Computed values

HSE06 run on Mg₃LiAg₂ intermetallic (#123) finished: calculated band gap = 0.00 eV
MACE-MPA-0 (machine-learned potential) run on Ti₂WHf₃ intermetallic (#123) finished: shear modulus (Hill average) = 24.98 GPa, Young's modulus (Hill average) = 69.23 GPa, elastic constant C11 = 113.5 GPa, elastic constant C12 = 93.30 GPa, elastic constant C13 = 89.18 GPa, elastic constant C33 = 145.0 GPa
r²SCAN+D3(BJ) run on ScLuH₂Br₄ (#189) finished: mean electron mass = 1.91 m_e
r²SCAN+D3(BJ) run on CuLuP₂Se₆ (#163) finished: calculated smallest direct gap = 1.228 eV
HSE06 run on Mo₃Ru₃Ga₂ intermetallic (#160), biaxial ε∥ = +2%, (0001) plane finished: volume = 14.6 Å³/atom
r2SCAN run on chromium iron telluride (CrFe₃Te₄) (#215), biaxial ε∥ = -2%, (001) plane finished: net moment = 1.42 μB/atom
MACE-MPA-0 (machine-learned potential) run on ZrCrIr₆ intermetallic (#123) finished: energy of formation = -0.44 eV/atom
HSE06+D3 run on C₅H₁₀N₂O₇P₂ (#2), at p = 2 GPa finished: calculated band gap = 6.30 eV
r2SCAN run on IrCo2Ni (I4/mmm) (remark: doubtful: a missing or small moment may come from starting with too little spin, or none) finished: lattice constant a = 3.543 Å, lattice constant c = 7.138 Å, density = 13.67 g/cm³, mean distance to the nearest neighbour = 2.505 Å
HSE06+D3(BJ) run on C₅H₁₂Cl₂N₄OZn (#2), at p = 6 GPa finished: calculated smallest direct gap = 5.633 eV
PBEsol run on yttrium tungsten oxide (Y₆WO₁₂) (#148) finished: median energy of the optical transitions = 8.285 eV
PBEsol run on TiAu₄Zn₃ intermetallic (#139) (remark: doubtful) finished: net moment = 0.12 μB/atom